Cs2BaCd2Se4 in C2/m, Sb substituting for Se (3-fold site), 1 in 12
functional: hybrid DFT (HSE06)
substitution energy: 2.4 eV

Ga3 In3 Se1 Te5 in Cm, aluminum incorporated on the gallium sublattice (AlGa) (site 2 of 3), 1/9 substitution
functional: DFT (LDA)
remark: doubtful: it includes the strain energy of another functional's geometry
substitution energy: -0.2 eV

MAX-phase Ti2GaC, boron incorporated on the carbon sublattice (BC), 1/8 substitution
functional: r2SCAN+D3(BJ)-ATM
substitution energy: 1.6 eV

La2 Mg1 O1 Y1 in P4/mmm, nitrogen incorporated on the oxygen sublattice (NO), 1/6 substitution
functional: DFT (PBEsol)
substitution energy: 2.7 eV

C1 Cr1 N1 Nb1 in P4/mmm, oxygen incorporated on the nitrogen sublattice (ON), 1/8 substitution
functional: hybrid DFT (HSE06)
remark: doubtful: it includes the strain energy of another functional's geometry
substitution energy: -1.9 eV

FeSi-type PdAl, cadmium incorporated on the aluminum sublattice (CdAl), 1/16 substitution
functional: DFT (PBEsol)
substitution energy: 1.6 eV

YScO3 (yttrium scandate) in R3, lead incorporated on the scandium sublattice (PbSc) (site 2 of 2), 1/8 substitution
functional: r2SCAN+rVV10
substitution energy: 7.3 eV

Al4 O7 Sn1 in Pmn21, selenium incorporated on the oxygen sublattice (SeO) (site 4 of 4), 1/28 substitution
functional: MACE-MPA-0 (machine-learned potential)
substitution energy: 5.2 eV

NbW2Ge2Si4 in Fmm2, Hf substituting for Nb, 1 in 4
functional: SevenNet-0 (machine-learned potential)
substitution energy: 0.0 eV

Al6As5Sb in P-4m2, Te substituting for As (site 3 of 3), 1 in 20
functional: DFT (r2SCAN)
substitution energy: 1.4 eV

C2 P2 Ti1 V3 in P3m1, selenium incorporated on the phosphorus sublattice (Se_P) (next to 3 Ti and 3 V), 1/8 substitution
functional: DFT (r2SCAN)
substitution energy: 0.4 eV

Mg5PdZn2 in Fmmm, Co substituting for Pd, 1 in 8
functional: DFT (PBEsol)
substitution energy: 2.4 eV

C2 W1 Zr1 in P3, vanadium incorporated on the zirconium sublattice (6-fold site), 1/9 substitution
functional: DFT (r2SCAN)
substitution energy: 0.6 eV

Ge1 Pt1 Sc1 in Pnma, gold incorporated on the platinum sublattice (AuPt), 1/8 substitution
functional: r2SCAN+rVV10
substitution energy: 1.2 eV

Pb3O4 in Pbam, Bi substituting for Pb (site 1 of 2), 1 in 12
functional: rev-vdW-DF2
remark: doubtful: it includes the strain energy of another functional's geometry
substitution energy: 0.2 eV

Al4 Cu1 Mo1 in P4/mmm, tungsten incorporated on the molybdenum sublattice (WMo), 1/4 substitution
functional: hybrid DFT (HSE06)
substitution energy: 0.6 eV

F4 Fr2 Zn1 in I4/mmm, sulfur incorporated on the fluorine sublattice (SF) (next to 1 Zn), 1/20 substitution
functional: r2SCAN+D3(BJ)
remark: doubtful: it includes the strain energy of another functional's geometry
substitution energy: 5.5 eV

wolframite indium tantalate in P2/c, platinum incorporated on the tantalum sublattice (PtTa), 1/4 substitution
functional: BLYP
remark: doubtful: it includes the strain energy of another functional's geometry
substitution energy: 10.0 eV

Ge3 S3 Sc2 Te3 in R3m, manganese incorporated on the scandium sublattice (MnSc) (3-fold site), 1/6 substitution
functional: r2SCAN+rVV10
substitution energy: 1.9 eV

Ag1 Ca2 Pd2 in C2/m, cadmium incorporated on the silver sublattice (CdAg), 1/6 substitution
functional: N12
remark: doubtful: it includes the strain energy of another functional's geometry
substitution energy: -0.3 eV

Ba2 Ge1 Se4 in P21/m, sulfur incorporated on the selenium sublattice (SSe) (site 2 of 3), 1/16 substitution
functional: DFT (LDA)
remark: doubtful: it includes the strain energy of another functional's geometry
substitution energy: -0.3 eV

HfNb2Al2 in P4/mbm, Ge substituting for Al, 1 in 12
functional: PET-MAD-S 1.6 (machine-learned potential)
substitution energy: -1.0 eV

Ag1 Al6 Ni1 Ru2 in C2, mercury incorporated on the aluminum sublattice (HgAl) (site 4 of 6), 1/18 substitution
functional: DFT (r2SCAN)
substitution energy: 2.1 eV

Au3 Pd4 Ti1 in C2/m, indium incorporated on the gold sublattice (InAu) (next to 4 Au and 8 Pd), 1/12 substitution
functional: OFR2
remark: doubtful: it includes the strain energy of another functional's geometry
substitution energy: -1.2 eV